NbFr2SeICl4 (I4mm, No. 107); r²SCAN; total (electronic + ionic) dielectric constant: 6.7
K3SbTe3 (R3m, No. 160); LDA; ΔEf: -0.73 eV/atom
triclinic CaGe2O5, under biaxial strain of -1% in the (100) plane; HSE06; maximum distance from Ge to its first-shell neighbors: 1.967 Å; lattice strain perpendicular to the (100) planes: 0.542 %
CuPt-ordered InAlP2 (R3m), at 3 GPa; PBEsol; volume per atom: 21.9 Å^3/atom
Ag2BeSiTe4 (I-42m, No. 121); PET-OMAD-S (machine-learned potential); elastic stiffness constant C44: 22.09 GPa; VRH Poisson's ratio: 0.349; longitudinal wave velocity of the polycrystalline aggregate: 3.573 km/s; S-wave velocity of the polycrystalline material: 1.718 km/s; Debye temperature from elastic constants: 190.5 K
intermetallic TaRuNiCu (Pmmm, No. 47), under biaxial strain of -2.4% in the (001) plane; LDA; mean density of states in a window of roughly ±0.2 eV centred on EF: 0.167 states/eV per atom; mean carrier speed at the Fermi energy: 4.521 10⁵ m/s; elastic strain energy: 22.89 meV/atom; average in-plane stress (tensile positive): -12.47 GPa
cubic sodium selenoantimonate (I-43m, No. 217); PBEsol; ΔEf: -0.70 eV/atom
cadmium tin zinc telluride (CdSnZn2Te4) (C2/m, No. 12), +3% (010) biaxial strain, out-of-plane dimension fixed; PBEsol (remark: doubtful: two programs disagree under PBEsol); elastic strain energy: 17.51 meV/atom
intermetallic MoAgNi2 (I-4m2, No. 119); PBEsol; lowest q = 0 optical phonon frequency ν_opt (minus sign if imaginary): 159.7 cm^-1; phonon resistivity ρph perpendicular to c at T = 300 K: 22.00 μΩ·cm; phonon contribution to the c-axis resistivity at 300 K: 78.81 μΩ·cm; λ: 0.320; average distance an electron travels between collisions at 300 K: 4.236 nm
lanthanum nickel zinc carbide (La2NiZnC) (P4/mmm, No. 123); PBEsol; volume per atom: 20.4 Å^3/atom
zirconium aluminum gallium carbide (Zr6Al2GaC3) (C2/m, No. 12); MS0; mean density of states in a window of roughly ±0.4 eV centred on EF: 0.348 states/eV per atom
intermetallic RhPd (P4/mmm, No. 123); r²SCAN+rVV10; calculated E_gap: 0.00 eV